First-principles data

TPSS gives cubic SiGeC4N8 in P-43m (remark: doubtful: the cell and its end members may not have kept one structure) an energy of mixing ΔE_mix (reference states: SiC2N4 and GeC2N4, both in space group Pn-3m) of -0.172 meV per atom.